r2SCAN+rVV10 predicts that C14H13N5O2S [P-1] has a volume of 9.7 Å³ per atom. r2SCAN gives Na5ErMo4O16 [I4_1/a] a volume of 14.0 Å³ per atom.